LAK predicts that F_i in an m-HfO2(001) stack with TiN(111) electrodes on both sides (1.3 Å from the terminating plane of the electrode at interface 1, density per area 6.3×10¹³ cm⁻²) (remark: one site in one model; not checked against measurements) has a defect formation energy, E_F set by the metal electrode, μ from the total energy of the F2 molecule of -4.50 eV.